* (1 0 1)-oriented TiCuSn₄ surface (P4/mcc), film thickness 6.3 Å: PBEsol surface energy 0.8 J/m2
* (1 1 0)-oriented WIr₅Al₄ surface (P4/mmm), film thickness 8.2 Å: PET-OMat-S (machine-learned potential) surface energy 2.2 J/m2
* silver gallium telluride (AgGaTe₂) (P2₁/c), (0 1 0) slab, film thickness 8.2 Å: PET-OMat-S+D3(BJ) (machine-learned potential) surface energy 0.4 J/m2
* (1 0 0)-oriented Ga₆PAs₅ surface (C2), film thickness 17.9 Å: HSE06 surface energy 0.7 J/m2
* (1 1 0)-oriented Zr₂Ti₂CrN₅ surface (I4/mmm), film thickness 4.4 Å: BLYP (remark: doubtful: it includes the strain energy of another functional's geometry) surface energy 0.9 J/m2
* (1 1 0)-oriented K₃BP₂ surface (C2/c), film thickness 18.5 Å: r²SCAN surface energy 0.3 J/m2
* MoBiO4 (Pnc2), (010) surface, 8.1 Å film: r²SCAN surface energy 0.3 J/m2
* GeSiCSn (Pmm2), (010) surface, 9.4 Å film: PBEsol surface energy 1.1 J/m2
* V3Ir (Fm-3m), (110) surface, 10.5 Å film: PBEsol surface energy 3.1 J/m2
* TaRh2 (I41/amd), (001) surface, 12.0 Å film: optB86b-vdW (remark: doubtful: it includes the strain energy of another functional's geometry) surface energy 3.0 J/m2
* (1 1 0)-oriented YScAgCu surface (P4mm), film thickness 9.5 Å: HSEsol (remark: doubtful: it includes the strain energy of another functional's geometry) surface energy 1.2 J/m2
* (0 1 0)-oriented ordered Ga₀.₅Al₀.₅N surface (Cm), film thickness 4.7 Å: rev-vdW-DF2 (remark: doubtful: it includes the strain energy of another functional's geometry) surface energy 2.3 J/m2
* (1 0 1)-oriented W5Si3-type pentavanadium trisilicide surface, film thickness 8.4 Å: PET-OMAD-S (machine-learned potential) surface energy 2.5 J/m2
* (101̄0)-oriented La₃ZnAl₃Si₂ surface (P6̄2m), film thickness 18.7 Å: HSE06 (remark: doubtful: it includes the strain energy of another functional's geometry) surface energy 1.0 J/m2
* Pb5Se4Te (I4/mmm), (001) surface, 15.4 Å film: r²SCAN+SOC (remark: doubtful: it includes the strain energy of another functional's geometry) surface energy 0.2 J/m2
* (0 1 0)-oriented CuCd₂GaS₄ surface (Cm), film thickness 5.8 Å: HSE06 surface energy 0.4 J/m2
* (1 0 0)-oriented ScTaCo₂Bi₂ surface (Pmn2₁), film thickness 4.3 Å: MACE-MPA-0 (machine-learned potential) surface energy 1.1 J/m2
* Ir (R-3m), (11-20) surface, 10.8 Å film: HISS (remark: doubtful: it includes the strain energy of another functional's geometry) surface energy 3.2 J/m2
* GaAl2BN4 (I-4), (100) surface, 10.6 Å film: PBEsol+D3 (remark: doubtful: it includes the strain energy of another functional's geometry) surface energy 5.2 J/m2
* (1 1 0)-oriented MnRh₂Ga surface (Fm3̄m), film thickness 8.4 Å: PET-OMat-S (machine-learned potential) surface energy 1.8 J/m2
* (1 1 0)-oriented TiV₂Cr surface (P4/mmm), film thickness 6.2 Å: r²SCAN surface energy 2.4 J/m2
* (1 0 0)-oriented In₃GaAl₂N₆ surface (C2), film thickness 9.9 Å: PBEsol surface energy 1.8 J/m2
* (0 1 0)-oriented high-pressure orthorhombic iron tetraphosphide surface, film thickness 10.1 Å: r²SCAN surface energy 1.9 J/m2
* (0 1 0)-oriented Ga₂NP surface (Cm), film thickness 8.8 Å: PBEsol surface energy 0.7 J/m2
* (1 0 1)-oriented CaLa₄N₄ surface (I4/m), film thickness 8.9 Å: r²SCAN surface energy 0.7 J/m2
* (1 1 0)-oriented La₂NSeF surface (C2/m), film thickness 11.4 Å: r²SCAN+SOC (remark: doubtful: it includes the strain energy of another functional's geometry) surface energy 0.9 J/m2
* (1 1 0)-oriented CdSn₄Te₅ surface (I4), film thickness 13.9 Å: PBEsol surface energy 0.3 J/m2
* (0 0 1)-oriented Ti₃SiC surface (Pnma), film thickness 17.6 Å: HSE06 (remark: doubtful: it includes the strain energy of another functional's geometry) surface energy 2.6 J/m2
* (112̄0)-oriented Ir₃Si₂ surface (P3̄m1), film thickness 6.0 Å: HSE12 (remark: doubtful: it includes the strain energy of another functional's geometry) surface energy 2.6 J/m2
* (0001)-oriented Ta₂Co₃Au₂ surface (R3̄m), film thickness 19.9 Å: LDA (remark: doubtful: it includes the strain energy of another functional's geometry) surface energy 1.6 J/m2
* (1 0 0)-oriented AuCu₂In₄ surface (C2/m), film thickness 10.7 Å: r²SCAN+SOC surface energy 1.0 J/m2
* (0001)-oriented RhZn₂Ga surface (P6₃/mmc), film thickness 11.9 Å: PET-MAD-S 1.6 (machine-learned potential) surface energy 1.3 J/m2